DFT results

r2SCAN run on single interstitial Fe atom in a-HfO2, charge state +2, averaged over the lowest-energy site in each cell (remark: this method missed its lab check; a learned potential made the glass) finished: nearest-neighbor distance of Fe = 1.91 Å